crystal	symmetry	functional	result
rhombohedral InAl₄As₄Bi	R3m	r2SCAN	density 4.734 g/cm³; mean distance to the nearest neighbour 2.503 Å; lattice constant a 4.166 Å; lattice constant c 51.20 Å; mean distance from the Bi site to its 4 nearest neighbours 2.664 Å
orthorhombic La₂AuAg₃	Pmm2	r2SCAN	longest distance from La to its first shell of neighbours 3.715 Å